Compound & Symmetry & Method & Remark & Magnetic moment [μB per atom] \\
\hline
WTi$_3$Ge$_4$Sb$_4$ & P4mm & DFT-r2SCAN & - & 0.0 \\
IrNaS$_2$ & P$\bar{3}$m1 & DFT-r2SCAN & - & 0.0 \\
Ga$_4$Cu$_2$O$_7$ & C2/m & r2SCAN+U+rVV10 & - & 0.0 \\
Sn$_4$CuNi$_{23}$Ge$_2$TeSe$_3$ & P4mm & DFT-r2SCAN & the magnetic order is undecided & 0.0 \\
SnCs$_4$F$_3$ & I$\bar{4}$3m & DFT-r2SCAN & - & 0.0 \\
Hf$_9$Bi$_6$Te$_{16}$ & P$\bar{1}$ & r2SCAN+rVV10 & - & 0.0 \\
Gd8Ta7ReO32 & C2 & DFT-r2SCAN & the magnetic order is undecided & 0.0 \\
Sc2ZrMoN4 & Pmmn & DFT-r2SCAN & - & 0.0 \\
Ga(SeH)Se & Cc & DFT-r2SCAN & - & 0.0 \\
OsZn$_6$Mg$_{47}$N$_{36}$ & P$\bar{6}$ & DFT-r2SCAN & - & 0.0 \\
Pd$_5$Sb$_3$ & C2/c & DFT-r2SCAN & - & 0.0 \\
Al2SnSe2S2 & C2/c & DFT-PBEsol & - & 0.0 \\
Au$_2$Os$_2$Hf$_3$ & I4/mmm & DFT-r2SCAN & - & 0.0 \\
AgBa$_2$SbTe & P6$_3$/mmc & r2SCAN+rVV10 & - & 0.0 \\
Zn$_3$Cd$_2$Se$_3$S$_2$ & Cmc2$_1$ & DFT-r2SCAN & - & 0.0 \\
Be$_2$Zn$_2$Se$_3$S & C2 & DFT-r2SCAN & - & 0.0 \\
GaMg$_6$AgSe$_8$ & Cm & DFT-HSE06 & - & 0.0 \\
N$_8$O$_{15}$PdP$_8$F$_{48}$ & Cm & HSE06+D3 & - & 0.0 \\
Au$_2$W$_2$C & R$\bar{3}$m & DFT-r2SCAN & - & 0.0 \\
CrB-type tungsten monoboride & - & DFT-r2SCAN & - & 0.0 \\
ordered CuW$_{0.5}$Mo$_{0.5}$O$_{4}$ & P-1, triclinic & DFT-r2SCAN & - & 0.0 \\
AlZn$_2$Mg$_4$LiTe$_8$ & I$\bar{4}$m2 & DFT-r2SCAN & - & 0.0 \\
Zr$_3$HgN$_2$ & P$\bar{6}$m2 & DFT-r2SCAN & - & 0.0 \\
Y$_3$CsTe$_4$ & R3m & r2SCAN+rVV10 & - & 0.0 \\